{"formula": "K2 Pt1", "sg": "Fm-3m", "case": "(111)-oriented surface, 8.6 Å film", "xc": "HSE06", "VBM depth below vacuum [eV]": 3.44}
{"formula": "As3 Ga2 In3 Sb2", "sg": "Imm2", "case": "(100)-oriented surface, 4.3 Å film", "xc": "PBEsol", "VBM depth below vacuum [eV]": 4.74}